1. WMoS2Se2, Cl substituting for Se in a sheet, under +2.25% of biaxial strain in its plane, 12.5% Cl: DFT (PBEsol) thickness between the outermost atoms 3.314 angstrom, mean distance between the dopant and its 3 nearest neighbours 2.494 angstrom, relative variation of the area per atom 0.000 %
2. Al<sub>12</sub>P<sub>9</sub>SbAs<sub>2</sub> [Cm]: r2SCAN meta-GGA ΔE<sub>f</sub> -0.66 eV atom⁻¹